Computed values

1. amorphous InGaZnO₄ cooled from the melt at 3 K/ps, O atom (bonded to 1 In, 1 Ga and 2 Zn; 2.78 Å from the defect) at an O vacancy holding one H (charge -1; as H on metal; the missing O was bonded to 3 Ga; nearest metals Ga at 1.9 Å, Ga at 2.4 Å, Ga at 2.5 Å, Ga at 2.7 Å and Zn at 3.4 Å): LAK on r2SCAN geometries (remark: such values missed their lab check; a learned potential made the glass; it may ionize in a larger cell; metals trap two of the electrons, and in HSE06 such forms are almost never as stable as charge +1) ¹⁷O quadrupolar coupling constant C_Q -3.66 MHz